Calculated properties

r2SCAN meta-GGA gives HgMn₂LiF₇ (space group Imma, No. 74) a net magnetic moment of 0.00 μB per atom. r2SCAN meta-GGA predicts that MoV₂TaO₆ (space group R3, No. 146) has a net magnetic moment of 0.30 μB per atom.